Simulation summary

Task: estimate the r²SCAN+rVV10 result for the reaction SiHCl3(g) → SiCl3* + H* (dissociative adsorption; SiCl3 goes to the Ge atom and H to the Si atom) at neighbouring atoms of two dimers in one row (bare Si and bare Ge) on clean Si(001)-2×1 (2.36 nm² cell) (remark: this method missed its lab check on barriers; the path was followed in a higher electronic state).
Answer: E_a from the adsorbed state 0.38 eV, apparent activation energy (TS relative to the separated reactants) -0.02 eV, reverse reaction barrier 2.03 eV and energetic span of the reaction path (largest rise from any state to a later one) 0.38 eV